First-principles data

elementary step CO$_{2}$* → CO* + O* on O-covered Mo(110) with 6.2 preadsorbed O atoms per nm², simulation cell of 1.12 nm² in the surface plane; RPBE//rev-vdW-DF2 (remark: the layer rearranges into a higher form than its reference, and a lower one may exist); activation barrier from the adsorbed reactant 0.29 eV; reverse activation barrier from the separately adsorbed products 1.88 eV; energy of the transition state less that on the clean surface, both relative to the gas 0.74 eV
the reaction NH* → H* + N* on Ru(0001) precovered with 9.8 NH per nm², 1.02 nm² cell; RPBE//rev-vdW-DF2 (remark: the layer rearranges into a higher form than its reference, and a lower one may exist); activation barrier from the adsorbed reactant 1.17 eV; reverse activation barrier from the separately adsorbed products 0.76 eV; energy of the transition state less that on the clean surface, both relative to the gas 1.35 eV